{"compound": "HCl* + O* → OH* + Cl* on Al3Sc (111), mixed Al–Sc terminated surface", "method": "harmonic transition-state theory on r2SCAN+rVV10//rev-vdW-DF2", "remark": "the same calculation in rev-vdW-DF2 missed its lab check on barriers", "base-10 logarithm of the per-site forward rate constant in s⁻¹ at 200 °C and unit coverages": 10.0, "base-10 logarithm of the per-site forward rate constant in s⁻¹ at 300 °C and unit coverages": 10.2, "base-10 logarithm of the per-site forward rate constant in s⁻¹ at 400 °C and unit coverages": 10.3, "common logarithm of the rate constant of the back reaction in s⁻¹ per site, at 300 °C and unit coverages": 5.7}
{"compound": "gaseous VOBr2", "system": "name: dibromooxovanadium", "method": "binary-encounter-Bethe (BEB) theory on Hartree-Fock orbitals with an ωB97M-V threshold", "remark": "not checked against measurements; its ionization threshold is unsure; Hartree-Fock's electronic state may differ from DFT's", "electron-impact ionization rate constant (Maxwellian EEDF, T_e = 2 eV) [m³/s]": 2.6e-16, "electron-impact ionization rate constant (Maxwellian EEDF, T_e = 3 eV) [m³/s]": 2.4e-15, "electron-impact ionization rate constant (Maxwellian EEDF, T_e = 5 eV) [m³/s]": 1.7e-14, "electron-impact ionization rate constant (Maxwellian EEDF, T_e = 10 eV) [m³/s]": 8.5e-14}
{"compound": "S at the Σ7(321)[-111] symmetric tilt GB in fcc Cu", "system": "substituting for Cu, 4.18 solute atoms per nm²", "method": "LAK + Landauer transport", "remark": "the same calculation in r2SCAN missed its lab check on pure metals' clean boundaries; may not be converged", "added area-specific resistance vs. the undoped boundary [fΩ m²]": 0.55, "ASR (area-specific resistance) [fΩ m²]": 0.712, "mean electron reflectance [%]": 44.8, "area-normalized Landauer conductance [×10¹⁵ S/m²]": 0.6294}
{"compound": "monoclinic HfO2", "system": "aluminum–nitrogen complex (AlHf–NO), charge -1, spin 1/2, on the O site with 3 Hf at a mean 2.08 Å, about C1 symmetry, nucleus: N with 1 Al at 1.99 Å and 2 Hf at 2.17 to 2.20 Å, part of the defect and with the most spin", "method": "HSE06", "remark": "this charge is never the stable one", "isotropic hyperfine parameter A_iso of ¹⁴N [MHz]": 20.3, "nitrogen-14 anisotropic hyperfine parameter (A∥ − a)/2 [MHz]": 37.5, "¹⁴N NQCC [MHz]": 6.15, "quadrupolar asymmetry parameter η_Q": 0.25, "spin-up minus spin-down electron count in the atom's Voronoi cell [electrons]": 0.879, "integrated s spin density inside the atomic PAW sphere [electrons]": 0.018}
{"compound": "reaction Ru(cymene)(chd)* → Ru(chd)* + cymene* on Ru(10-15)", "system": "chd: 1,3-cyclohexadiene, cymene: p-cymene", "method": "harmonic transition-state theory on optB88-vdW//rev-vdW-DF2", "remark": "the same calculation in rev-vdW-DF2 missed its lab check on barriers; the barrier may be far too high, as the path may not begin at the reactant's lowest pose", "log10 of the forward rate coefficient in s⁻¹ at 200 °C": 2.3, "log10 of the forward rate coefficient in s⁻¹ at 300 °C": 4.1, "log10 of the forward rate coefficient in s⁻¹ at 400 °C": 5.4, "common logarithm of the rate constant of the back reaction in s⁻¹ per site, at 300 °C and unit coverages": -0.7, "log10 of the reaction probability per incident gas molecule at 300 °C": 0.0}
{"compound": "bixbyite In2O3", "space_group": "Ia-3", "system": "sulfur incorporated on the oxygen sublattice (SO), charge +2", "method": "r2SCAN", "Q_In (Bader, single atom at r = 4.2 Å from the defect centre) [e]": 1.91}
{"compound": "gaseous ZrCl4(py)", "system": "name: tetrachloro(pyridine)zirconium", "method": "binary-encounter-Bethe (BEB) theory on Hartree-Fock orbitals with an ωB97M-V threshold", "remark": "not checked against measurements; Hartree-Fock's electronic state may differ from DFT's", "total electron-impact ionization cross section at the peak [Å²]": 26.6, "electron impact energy at maximum σ_ion [eV]": 75}
{"compound": "β-Si3N4(0001) with 6.0 OH and 6.0 NH per nm²", "system": "reaction O-H* + MoO2Cl2 → O-MoO2Cl* + HCl at a full inhibitor layer of (dimethylamino)trimethylsilane (bound by SiMe3(NMe2) + H* → SiC3H9* + C2H7N; 2.0 per nm²), less one molecule per cell,, 1.50 nm² cell", "method": "optB88-vdW//r2SCAN+rVV10", "remark": "not checked against measurements; the slab has a lower form", "transition-state level, with the zero of energy at the separated reactants [eV]": -0.07, "activation barrier from the adsorbed state [eV]": 0.70, "reaction energy to the adsorbed products, relative to the separated reactants [eV]": -0.42, "E(separated products) − E(separated reactants) [eV]": -0.17}